Calculated properties

With r²SCAN, we obtain for Ba2Ag2SeTeBr2 (P4mm) a formation energy per atom of -1.54 eV/atom.
With PBEsol, we obtain for HgBe₃S₃Se (R3m, No. 160) (+2% strain along [112̄0], no Poisson relaxation) (remark: without LO-TO splitting) an ω_max(Γ) of 631 cm⁻¹.
With r²SCAN, we obtain for La₂InCd (P4/mmm, No. 123) a formation energy per atom of -0.51 eV/atom.
With TASK, we obtain for KLiSe (P6̄m2, No. 187) a conduction-band effective mass of 0.37 m0.
Calculations on Cs2TaOI4Br (I4mm) with LDA (remark: doubtful) yield a hole effective mass (harmonic mean over directions) of 0.771 m0.
With PBEsol, we obtain for Hf₄Al₂Si₃Ge (Cm, No. 8) a computed band gap Eg of 0.00 eV.
With r²SCAN, we obtain for La₂CuPS₅ (Ima2, No. 46) a V/N of 21.0 Å^3/atom.
Calculations on Hg₂Zn₃Se₄Te (R3m, No. 160) ((0001) plane strained biaxially by +1%) with Stillinger-Weber (force field) yield an elastic strain energy of 1.850 meV atom⁻¹ and a ⟨σ∥⟩ (tension positive) of 1.131 GPa.
Calculations on EuFeGe3 (I4mm) with PBEsol+U+SOC yield a magnetic moment per atom of 1.36 μ_B/atom.
With HSE06, we obtain for Sr2BiSbO6 (R-3) a computed band gap Eg of 3.34 eV.
Calculations on fluorite-type LuH2 (Fm-3m) (+4.5% shear strain between [001] and [110]) with rSCAN yield a DOS near EF (about ±0.2 eV) of 0.181 states/eV per atom, an avg. Fermi velocity vF of 7.666 10⁵ m/s, an elastic strain energy of 5.559 meV atom⁻¹ and a σ_shear of 3.832 GPa.
With PBEsol, we obtain for 1:2 ordered perovskite barium calcium tantalate (shear strain of +3% between the [11̄00] and [112̄0] directions) (remark: without LO-TO splitting) an ω_max(Γ) of 824 cm⁻¹.
Calculations on Sr₃STe₂ (P3̄m1, No. 164) with evGW0@r2SCAN yield a computed band gap Eg of 3.21 eV.
With AM05, we obtain for In₅GaN₆ (P3m1, No. 156) a computed band gap Eg of 0.00 eV.
With PBEsol, we obtain for Sn₅Ge₄C₃ (P3m1, No. 156) a DOS near EF (about ±0.4 eV) of 0.382 states/eV per atom.
Calculations on Mg₄AsPN₆ (Cm, No. 8) with PBEsol yield a hole effective mass (harmonic mean over directions) of 1.341 m0, a GH of 76.22 GPa, an E_Hill of 194.3 GPa, a highest zone-center phonon frequency of the computed cell of 954.6 cm⁻¹, an energy relative to the composition-weighted average of Mg₂PN₃ and Mg₂AsN₃ in their Cmc21 forms of 5.906 meV atom⁻¹ and a Hill-averaged Poisson ratio of 0.275.